First-principles data

DFT-r2SCAN gives the neutral N interstitial in CaCu₇O₁₂ [Im-3] (supercell size: 40 atoms) a maximum atomic displacement in the host lattice of 1.153 Å.
SevenNet-l3i5 (machine-learned potential) gives Pb4Cd3Te2SSe4 [Cm] an E_form of -0.47 eV atom⁻¹.
DFT-HSE06 gives Ag₃CoCu₂(11-20) [P3m1] (6.8 Å thick film) a D(E) averaged from about 0.2 eV below to about 0.2 eV above EF of 0.231 states/eV per atom and a maximum local spin moment of 2.096 μ_B.
GW (G₀W₀@r²SCAN) predicts that a neutral O monovacancy (next to 1 Si) in ordered Cd₂Ge₀.₅Si₀.₅O₄ [P2/m] (supercell size: 28 atoms) has a calculated ε(lowest unoccupied) − ε(highest occupied) of 0.755 eV.